According to PBE, HfGeO$_{4}$ in No. 65 has a static k value of 22.
According to WC, GaAlN$_{2}$ (gallium aluminum nitride) in No. 123 (-1.6% (001) biaxial strain) has an energy relative to the unstrained structure of 6.610 meV atom⁻¹.
According to rev-vdW-DF2, Pd$_{3}$AlPb$_{2}$Br$_{2}$ (palladium aluminum lead bromide) in No. 44 (at a pressure of 4.5 GPa) has a mean density of states in a window of roughly ±0.2 eV centred on E$_{F}$ of 0.350 states/eV per atom.
At the LDA level, HfTiNb$_{2}$O$_{8}$ (hafnium titanium niobium oxide) in No. 121 shows a maximum atom-resolved spin moment of 0.165 μB.